Calculated properties

formula, method, electric-field-induced band gap shift [meV]
H|Ge1Si1|CN at −1.5% strain with 6×10¹² holes per cm², "LDA (rigid bands)", 42